Computed values

ZrMoO4 [I41/amd], neutral Mo vacancy, Mo-rich by r2SCAN+U => defect formation energy 6.52 eV
rhombohedral NaInS2 [R-3m], neutral vacancy on the In sublattice (VIn), In-rich conditions by DFT (r2SCAN) => defect formation energy 5.31 eV